DFT results

β-Si₃N₄(0001) with surface group densities of 6.0 nm⁻² (OH) and 6.0 nm⁻² (NH), reaction O-[C4H12NSi]* + Ru(EtCp)2 → O-Ru(EtCp)* + [C4H12NSi]EtCp (Ru(EtCp)2 = bis(ethylcyclopentadienyl)ruthenium) at a full inhibitor layer of bis(dimethylamino)dimethylsilane (bound by SiMe2(NMe2)2 + H* → SiC4H12N* + C2H7N; 2.0 per nm²), 1.50 nm² cell, gas at 10 Pa / transition-state theory on rev-vdW-DF2//r2SCAN+rVV10 (remark: not checked against measurements; from a constrained structure, not a true saddle; the slab has a lower form; with estimated vibrations) / log10 of the surface reaction rate constant relative to the adsorbed state, k in s⁻¹, T = 250 °C: -66.4
methylated amorphous SiO₂ with 2.8 Si-CH₃/nm² and 1.4 OH/nm² (model of SiOCH), reaction [C2H3O2]* + Ru(EtCp)(NC4H4) → EtCp* + [C2H3O2]Ru(NC4H4) (Ru(EtCp)(NC4H4) = (ethylcyclopentadienyl)(pyrrolyl)ruthenium) at a full inhibitor layer of acetic acid (bound by AcOH + OH* → C2H3O2* + H2O; 0.7 per nm²), 1.45 nm² cell, gas at 10 Pa / transition-state theory on optB88-vdW//r2SCAN+rVV10 (remark: not checked against measurements; a higher saddle may lie on the way; from a constrained structure, not a true saddle; one patch of a glass that a learned potential made; the constraint may raise the top; the slab may have a lower form; with estimated vibrations) / log10 of the surface reaction rate constant relative to the adsorbed state, k in s⁻¹, T = 250 °C: -23.3